Calculated properties

crystal, space group, system, theory, computed bandgap energy [eV], observed
SnGeSi(0 0 1), "C2/m, #12", "hydrogen-terminated film, 16.0 Å thick", HSE06 hybrid DFT, 1.22, -
zinc-blende GaAs, F-43m, -, HSE06 hybrid DFT, 1.41, band gap = 1.4 eV (300 K)
Ge2N2O, "Cmc21, #36", -, r2SCAN meta-GGA, 3.20, -
SnSi2GeO8, P1, -, HSE06@PBE, 5.14, -